Computed values

Task: estimate the r²SCAN result for Si incorporated on the Ge sublattice (SiGe) in Rh<sub>3</sub>Ge<sub>2</sub> (space group P-3m1) (substitution level 1/12).
Answer: a-axis lattice constant 4.063 Å, cell length c 5.208 Å, ⟨d<sub>NN</sub>⟩ (dopant site, 8-fold coordination) 2.487 Å and relative change in volume per atom -0.646 %

Task: estimate the HSE result for o-LuFeO<sub>3</sub>.
Answer: E<sub>f</sub> -2.7 eV per atom

Q: What does r²SCAN give for Se incorporated on the As sublattice (SeAs) (site 2 of 4) in BaIn<sub>2</sub>As<sub>2</sub> (space group P2/m) (12.5% Se substitution)?
A: The a-axis lattice constant is 10.28 Å, the cell length b is 4.450 Å, the cell length c is 13.42 Å, the ⟨d<sub>NN</sub>⟩ (dopant site, 3-fold coordination) is 2.817 Å and the relative change in volume per atom is 1.467 %.

Q: What does GGA-PBEsol give for RhAlIn<sub>2</sub> (space group Pnma)?
A: The E<sub>f</sub> is -0.3 eV per atom.

Q: What does PET-MAD-S 1.6 (machine-learned potential) give for the (101) facet of TiZn (space group P4/mmm) (t<sub>film</sub> = 18.0 Å)?
A: The γ<sub>surf</sub> is 1.9 J/m2.

Task: estimate the r²SCAN result for the (101) facet of La<sub>5</sub>Ag<sub>4</sub>Cu (space group P4/mmm) (t<sub>film</sub> = 7.2 Å).
Answer: γ<sub>surf</sub> 0.9 J/m2

Task: estimate the r2SCAN+SOC result for P incorporated on the Ge sublattice (PGe) (site 1 of 5) in SnSi<sub>6</sub>C<sub>2</sub>Ge<sub>5</sub> (space group P1) (substitution level 1/10) (remark: doubtful: it includes the strain energy of another functional's geometry).
Answer: energy of substitution 0.0 eV

Q: What does GGA-PBEsol give for the (110) facet of ScRhCuAl (space group F-43m) (t<sub>film</sub> = 13.1 Å)?
A: The density of states within about 0.2 eV of the Fermi energy is 0.592 states/eV per atom.

Q: What does HSE give for the (110) facet of Ta<sub>5</sub>Rh<sub>4</sub>Pt (space group P4/mmm) (t<sub>film</sub> = 8.0 Å)?
A: The density of states within about 0.2 eV of the Fermi energy is 0.699 states/eV per atom.

Task: estimate the r2SCAN+SOC result for the (010) facet of BaCuBiTe<sub>3</sub> (space group P2<sub>1</sub>/m) (t<sub>film</sub> = 4.4 Å) (remark: doubtful: it includes the strain energy of another functional's geometry).
Answer: γ<sub>surf</sub> 0.3 J/m2

Task: estimate the HSE result for MgSc<sub>3</sub>N (space group P1).
Answer: density of states within about 0.4 eV of the Fermi energy 0.620 states/eV per atom

Q: What does r²SCAN give for Ti<sub>3</sub>C<sub>2</sub>As (space group P6<sub>3</sub>/mmc)?
A: The density of states within about 0.4 eV of the Fermi energy is 0.418 states/eV per atom.

Task: estimate the SevenNet-l3i5 (machine-learned potential) result for a neutral F vacancy defect (VF) (4-fold site) in Cs<sub>2</sub>KCdF<sub>6</sub> (space group C2/m) (relative to the pure elements, supercell of 30 atoms).
Answer: E<sub>f</sub> 0.1 eV

Q: What does optB88-vdW give for the (11-20) facet of La<sub>3</sub>N<sub>2</sub>S (space group P-3m1) (t<sub>film</sub> = 7.6 Å) (remark: doubtful: it includes the strain energy of another functional's geometry)?
A: The γ<sub>surf</sub> is 1.3 J/m2.

Q: What does GGA-PBEsol give for Bi incorporated on the Pd sublattice (BiPd) in L12 FePd<sub>3</sub> (substitution level 1/24) (remark: doubtful)?
A: The total magnetic moment per cell is 32.94 μ_B.

Q: What does SevenNet-l3i5 (machine-learned potential) give for a neutral Sn vacancy defect (VSn) (site 1 of 3) in La<sub>2</sub>Pd<sub>3</sub>IrSn<sub>4</sub> (space group P-4m2) (relative to the pure elements, supercell of 30 atoms) (remark: doubtful: the cell's symmetry or starting geometry may have kept it from a lower structure)?
A: The E<sub>f</sub> is 1.7 eV.

Q: What does r²SCAN give for the (110) facet of Mg<sub>3</sub>PtAu<sub>2</sub> (space group P4/mmm) (t<sub>film</sub> = 4.5 Å)?
A: The mean NN distance is 2.726 Å, the slab thickness between the outermost nuclei is 2.549 Å and the closest atom–atom distance is 2.681 Å.

Q: What does HSE give for a film, in (11-20) orientation, of ZrTa<sub>2</sub>WC<sub>4</sub> (approximately 8 Å thick)?
A: The work function is 3.8 eV.

Q: What does SevenNet-0 (machine-learned potential) give for Bi incorporated on the S sublattice (BiS) (next to 3 Pt) in Sn<sub>2</sub>PtS<sub>2</sub>Se<sub>4</sub> (space group P3m1) (substitution level 1/8) (remark: doubtful: it includes the strain energy of another functional's geometry)?
A: The energy of substitution is -0.4 eV.

Task: estimate the r²SCAN result for a neutral Zn-on-La antisite in La2ZnGe (space group Fm-3m) (32-atom cell) (remark: doubtful: the average over energy may be far from the value at the Fermi level itself, and can even change the other way).
Answer: density of states within about 0.4 eV of the Fermi energy 0.656 states/eV per atom

Q: What does GGA-PBEsol give for Hf incorporated on the Ta sublattice (HfTa) (site 1 of 2) in Bi<sub>4</sub>Ta<sub>2</sub>O<sub>11</sub> (space group P-1) (substitution level 1/4) (remark: doubtful: the cell isn't fully relaxed)?
A: The total magnetic moment per cell is 1 μ_B and the maximum local spin moment is 0.158 μ_B.

Q: What does PET-OMAD-S (machine-learned potential) give for Hf<sub>5</sub>ScRu<sub>4</sub>Ga<sub>2</sub> (space group I4/mmm)?
A: The v<sub>t</sub> (polycrystal) is 2.374 km/s and the Debye temperature from elastic wave velocities is 307.9 K.

Task: estimate the HSE result for the (101) facet of Zr<sub>5</sub>MoRh<sub>4</sub> (space group P4/mmm) (t<sub>film</sub> = 12.9 Å).
Answer: work function 3.9 eV

Task: estimate the GGA-PBEsol result for Rh<sub>4</sub>Co<sub>5</sub> (space group I4/mmm).
Answer: softest optical mode frequency at q = 0 (negative if unstable) 142.4 1/cm

Q: What does LDA give for the (110) facet of TiV<sub>2</sub>Mo (space group F-43m) (t<sub>film</sub> = 6.5 Å) (remark: doubtful: it includes the strain energy of another functional's geometry)?
A: The γ<sub>surf</sub> is 2.7 J/m2.

Task: estimate the r2SCAN+rVV10 result for a neutral H interstitial in HfCoAs (space group Pnma) (24-atom cell).
Answer: density of states within about 0.4 eV of the Fermi energy 0.448 states/eV per atom

Task: estimate the mBEEF result for a neutral Rh vacancy defect (VRh) (site 3 of 3) in Sr<sub>8</sub>Rh<sub>5</sub> (space group Pm-3m) (supercell size: 26 atoms).
Answer: density of states within about 0.4 eV of the Fermi energy 0.626 states/eV per atom

Q: What does HSE give for the (100) facet of BaFeRhP<sub>2</sub> (space group I-4m2) (t<sub>film</sub> = 5.8 Å)?
A: The calculated E<sub>gap</sub> is 0.0 eV.

Task: estimate the revPBE0 result for SnGe<sub>2</sub>SiSe<sub>7</sub>S (space group P1).
Answer: mean atomic volume 30 Å³ per atom

Q: What does r²SCAN give for the (110) facet of CoPt<sub>4</sub>Ni (space group P4/mmm) (t<sub>film</sub> = 5.7 Å)?
A: The calculated E<sub>gap</sub> is 0.0 eV.

Q: What does HLE17 give for the (100) surface of BaZrN2 (space group P4/nmm) (8.3 Å film)?
A: The electron affinity (EA) is 1.4 eV.

Q: What does r2SCAN0 give for Pt incorporated on the Cu sublattice (PtCu) in chalcopyrite CuBSe<sub>2</sub> (space group I-42d) (substitution level 1/10) (remark: doubtful)?
A: The calculated width of the largest electronic gap close to E<sub>F</sub> is 1.679 eV.